At the DFT-r2SCAN level, a (201)-oriented surface of Al₄Mn₃Ge₂ (C2) shows a work function φ of 4.32 eV.
At the DFT-r2SCAN level, TaTiSr₂O₆ (Fm3̄m) shows a K0 of 188 GPa.